| compound | case | theory | remark | result |
|---|---|---|---|---|
| aqueous-phase Y–O bond scission by HF + H3O⁺ in the Y2O3 model cluster YCl2(H2O)-OY(OH)2(H2O) | 3 additional explicit water molecules, 1 M preassociated etchant, incoming ligand binds to the metal first | ωB97M-V/SMD//B3LYP-D4 | this method missed its lab check; includes the metal's uptake of water; the metal may hold too few waters; forms with a further bridge, which can be much lower, were left out | relative electronic energy of the pre-reactive complex (separated reactants set to zero) -296.5 kJ mol⁻¹; electronic energy of the first saddle point (Y–F bond formation) measured from the separated reactants -277.2 kJ mol⁻¹; electronic energy of the intermediate (bond intact, new non-water ligand on the metal) relative to separated reactants -308.3 kJ mol⁻¹; ΔE(TS2, Y–O cleavage) relative to separated reactants -253.3 kJ mol⁻¹; electronic energy of the product complex relative to the isolated reactants -256.5 kJ mol⁻¹ |
| cleavage by aqueous HF of the Si–N bond of Si(OH)2-NH in cyclic Si(OH)2NH(SiH2NH), a cluster model for silicon nitride | direct mechanism with no adduct intermediate, 3 additional explicit waters, etchant concentration 1 mol/L | ωB97M-V/SMD//B3LYP-D4 | this method missed its lab check | relative electronic energy of the pre-reactive complex (separated reactants set to zero) -54.3 kJ mol⁻¹; electronic energy of the transition state relative to the separated reactants (Si-F forms and Si-N breaks) -45.0 kJ/mol; electronic energy of the product complex relative to the isolated reactants -170.4 kJ mol⁻¹ |
| aqueous cleavage of the Si-H bond of Si-H at a corner of a ten-atom cage cut from silicon and capped with H, as on a (111) face (a cluster model of silicon) by water | neat H₂O, associative path, 3 added explicit H₂O | ωB97M-V/SMD//B3LYP-D4 | this method missed its lab check | relative electronic energy of the pre-reactive complex (separated reactants set to zero) -21.7 kJ mol⁻¹; relative electronic energy of TS1 (Si–O formation and 2 H transfers, separated reactants taken as zero) 69.6 kJ mol⁻¹; relative electronic energy of the adduct intermediate (separated reactants set to zero) 68.0 kJ mol⁻¹; electronic energy of the second transition state relative to the separated reactants (Si-H breaks and 2 H transfers) 110.2 kJ/mol; electronic energy of the product complex relative to the isolated reactants -45.3 kJ mol⁻¹ |
| aqueous cleavage of the Ga-N bond of [Ga(OH)3-NH2]⁻ (a cluster model of GaN in an alkali) by water | hydrolysis pathway, in pure water, 3 extra water molecules treated explicitly | ωB97M-V/SMD//B3LYP-D4 | this method missed its lab check; includes the metal's uptake of water; the metal may hold too few waters | relative electronic energy of the pre-reactive complex (separated reactants set to zero) -96.6 kJ mol⁻¹; ZPE-uncorrected electronic energy of the Ga–N scission saddle point relative to the separated-reactant limit -79.7 kJ mol⁻¹; electronic energy of the product complex relative to the isolated reactants -92.8 kJ mol⁻¹ |
| aqueous-phase B–F bond scission of [BF3-F]⁻ by OH⁻ | direct mechanism with no adduct intermediate, 3 additional explicit waters, etchant concentration 1 mol/L | ωB97M-V/SMD//B3LYP-D4 | this method missed its lab check; continuum solvation is poor at so high a charge | relative electronic energy of the pre-reactive complex (separated reactants set to zero) -23.5 kJ mol⁻¹; electronic energy of the transition state relative to the separated reactants (B-O forms, B-F breaks and H transfer) 134.6 kJ/mol; electronic energy of the product complex relative to the isolated reactants -73.6 kJ mol⁻¹ |
| aqueous cleavage of the Si-N bond of Si(SiH3)(NH2)2-NHSiH3 (a cluster model of silicon-rich nitride) by H3PO4 | with 3 extra explicit water molecules and 1 M etchant, via an associative route | ωB97M-V/SMD//B3LYP-D4 | this method missed its lab check | relative electronic energy of the pre-reactive complex (separated reactants set to zero) -77.4 kJ mol⁻¹; electronic energy change from the separated reactants to the first intermediate (adduct) -145.6 kJ mol⁻¹; E_el(TS2, 2 H transfers) − E_el(separated reactants) -93.2 kJ mol⁻¹; E_elec rel. to isolated reactants (2nd intermediate, adduct) -118.7 kJ mol⁻¹; electronic energy of the third transition state (3 hydrogen transfers) with respect to the isolated reactants -72.5 kJ mol⁻¹; E_el(INT3, adduct) − E_el(separated reactants) -130.5 kJ mol⁻¹ |
| Si–C bond-breaking reaction of Si(CH2SiH3)F2-CH2SiH3 (a cluster modeling SiC or SiCO) with OH⁻ in water | with 3 extra explicit water molecules and 1 M etchant, via an associative route | ωB97M-V/SMD//B3LYP-D4 | this method missed its lab check | relative electronic energy of the pre-reactive complex (separated reactants set to zero) -27.3 kJ mol⁻¹; electronic energy of TS1 (Si–O bond formation and H transfer) relative to the separated reactants -26.6 kJ mol⁻¹; relative electronic energy of the adduct intermediate (separated reactants set to zero) -101.5 kJ mol⁻¹; electronic energy of the second transition state (Si–C bond breaking with hydrogen transfer) with respect to the isolated reactants 31.7 kJ mol⁻¹; electronic energy of the product complex relative to the isolated reactants -172.7 kJ mol⁻¹ |
| cleavage by aqueous H3PO4 of the Si–N bond of Si(OH)2-NH in cyclic Si(OH)2NH(SiH2NH)2, a cluster model for silicon nitride | with 3 extra explicit water molecules and 1 M etchant, via an associative route | ωB97M-V/SMD//B3LYP-D4 | this method missed its lab check | relative electronic energy of the pre-reactive complex (separated reactants set to zero) -67.9 kJ mol⁻¹; electronic energy of the first saddle point (Si–O bond formation) measured from the separated reactants -47.6 kJ mol⁻¹; electronic energy change from the separated reactants to the first intermediate (adduct) -77.4 kJ mol⁻¹; E_elec rel. to isolated reactants (2nd intermediate, adduct) -67.9 kJ mol⁻¹; electronic energy of TS2 (H transfer) relative to the separated reactants -52.8 kJ mol⁻¹; E_el(INT3, adduct) − E_el(separated reactants) -76.1 kJ mol⁻¹ |
| cleavage of the Si-N bond in Si(OH)3-NH2 (a Si3N4 model cluster) by aqueous F⁻ | with 3 extra explicit water molecules and 1 M etchant, via an associative route | ωB97M-V/SMD//B3LYP-D4 | this method missed its lab check | relative electronic energy of the pre-reactive complex (separated reactants set to zero) -63.3 kJ mol⁻¹; electronic energy of the first saddle point (Si–F bond formation) measured from the separated reactants -34.8 kJ mol⁻¹; electronic energy change from the separated reactants to the first intermediate (adduct) -56.3 kJ mol⁻¹; electronic energy of TS2 (H transfer) relative to the separated reactants -30.7 kJ mol⁻¹; E_elec rel. to isolated reactants (2nd intermediate, adduct) -54.4 kJ mol⁻¹; electronic energy of TS3 (H transfer) relative to the separated reactants -44.9 kJ mol⁻¹ |
| aqueous cleavage of the Si-O bond of Si(OH)3-OCH3 (a cluster model of deposited SiO2) by HF | with 3 extra explicit water molecules and 1 M etchant, via an associative route | ωB97M-V/SMD//B3LYP-D4 | this method missed its lab check | relative electronic energy of the pre-reactive complex (separated reactants set to zero) -39.1 kJ mol⁻¹; electronic energy of the first saddle point (Si–F bond formation) measured from the separated reactants -3.8 kJ mol⁻¹; electronic energy change from the separated reactants to the first intermediate (adduct) -32.0 kJ mol⁻¹; E_el(TS2, 2 H transfers) − E_el(separated reactants) -23.9 kJ mol⁻¹; E_elec rel. to isolated reactants (2nd intermediate, adduct) -54.3 kJ mol⁻¹; ΔE(TS3, Si–O cleavage) relative to isolated reactants -47.2 kJ mol⁻¹ |
| SiON wet-etch step in which OH⁻ cleaves the Si-N bond of the model cluster Si(OSiH3)2(NH2)-NHSiH3 in water | with 3 extra explicit water molecules and 1 M etchant, via an associative route | ωB97M-V/SMD//B3LYP-D4 | this method missed its lab check | relative electronic energy of the pre-reactive complex (separated reactants set to zero) -36.1 kJ mol⁻¹; electronic energy of the first saddle point (Si–O bond formation) measured from the separated reactants -26.4 kJ mol⁻¹; electronic energy change from the separated reactants to the first intermediate (adduct) -84.1 kJ mol⁻¹; electronic energy of TS2 (H transfer) relative to the separated reactants -35.1 kJ mol⁻¹; E_elec rel. to isolated reactants (2nd intermediate, adduct) -48.9 kJ mol⁻¹; ΔE(TS3, Si–N cleavage) relative to isolated reactants -43.6 kJ mol⁻¹ |
| aqueous cleavage of the Si-Ge bond of SiH-Ge at a corner of a ten-atom cage cut from silicon and capped with H, as on a (111) face, with Si elsewhere (a cluster model of SiGe) by OH⁻ | direct mechanism with no adduct intermediate, 3 additional explicit waters, etchant concentration 1 mol/L | ωB97M-V/SMD//B3LYP-D4 | this method missed its lab check | relative electronic energy of the pre-reactive complex (separated reactants set to zero) -25.2 kJ mol⁻¹; electronic energy of the first transition state relative to the separated reactants (Si-O forms, Si-Ge breaks and H transfer) -0.9 kJ/mol; ΔE_el(INT, bond cleaved, new group on the central atom) vs. separated reactants -61.6 kJ mol⁻¹; electronic energy of TS2 (H transfer) relative to the separated reactants -10.7 kJ mol⁻¹; electronic energy of the product complex relative to the isolated reactants -87.6 kJ mol⁻¹ |
| Si–H oxidation in Si(GeH3)(OH)2–H (SiGe model cluster) by HO2⁻(aq) | multistep oxidation in 1 M etchant with 3 extra explicit solvent waters | ωB97M-V/SMD//B3LYP-D4 | this method missed its lab check | relative electronic energy of the pre-reactive complex (separated reactants set to zero) -74.5 kJ mol⁻¹; electronic energy of the first saddle point (Si–O bond formation) measured from the separated reactants -53.2 kJ mol⁻¹; relative electronic energy of the adduct intermediate (separated reactants set to zero) -74.1 kJ mol⁻¹; electronic energy of the second transition state relative to the separated reactants (H-O forms, Si-H breaks and O-O breaks) -6.8 kJ/mol; electronic energy of the product complex relative to the isolated reactants -524.3 kJ mol⁻¹ |
| Ge–H oxidation reaction of Ge(GeH3)2(OH)-H (a model cluster for germanium) with the HO2⁻ ion in aqueous solution | etchant conc. 1 M, single-step oxidation, 3 added explicit H₂O | ωB97M-V/SMD//B3LYP-D4 | this method missed its lab check | relative electronic energy of the pre-reactive complex (separated reactants set to zero) -41.5 kJ mol⁻¹; electronic energy of the product complex relative to the isolated reactants -425.4 kJ mol⁻¹ |
| H3PO4-assisted Si-O hydrolysis step in aqueous etching of SiO2 (modeled by the Si(OH)F2-OSi(OH)3 cluster) | with 3 extra explicit water molecules and 1 M etchant, via an associative route | ωB97M-V/SMD//B3LYP-D4 | this method missed its lab check | relative electronic energy of the pre-reactive complex (separated reactants set to zero) -65.5 kJ mol⁻¹; electronic energy of the first saddle point (Si–O bond formation) measured from the separated reactants -46.1 kJ mol⁻¹; electronic energy change from the separated reactants to the first intermediate (adduct) -57.5 kJ mol⁻¹; electronic energy of TS2 (H transfer) relative to the separated reactants -45.4 kJ mol⁻¹; E_elec rel. to isolated reactants (2nd intermediate, adduct) -48.4 kJ mol⁻¹; electronic energy of TS3 (H transfer) relative to the separated reactants -30.8 kJ mol⁻¹ |
| the aqueous cleavage of the Si-H bond of Si(GeH3)2F-H (a cluster model of SiGe) by HF2⁻ | 3 further explicit waters, etchant at 1 mol/L, associative path | ωB97M-V/SMD//B3LYP-D4 | this method missed its lab check | relative electronic energy of the pre-reactive complex (separated reactants set to zero) -40.2 kJ mol⁻¹; electronic energy change from the separated reactants to the first intermediate (adduct) -48.0 kJ mol⁻¹; electronic energy of the second transition state relative to the separated reactants (Si-F forms and H transfer) -9.1 kJ/mol; E_elec rel. to isolated reactants (2nd intermediate, adduct) -24.8 kJ mol⁻¹; electronic energy of the third transition state relative to the separated reactants (Si-H breaks and H transfer) -0.3 kJ/mol; electronic energy of the product complex relative to the isolated reactants -126.4 kJ mol⁻¹ |